{"compound": "CuFeO3SSr2", "space_group": "P4/nmm, #129", "system": "Y substitutional on Sr (9-fold site), 25% Y", "method": "LDA", "density of states N(E) averaged over approximately E_F ± 0.4 eV [states/eV per atom]": 0.387, "near-E_F spin polarization [%]": -68.58, "total spin moment m_s of the cell [μB]": 7.229, "maximum site-projected spin moment [μB]": 3.168}
{"compound": "pucherite (BiO4V)", "system": "(010) facet, 5.9 Å film", "method": "HISS", "remark": "doubtful: it includes the strain energy of another functional's geometry", "γ_surf [J/m^2]": 0.2}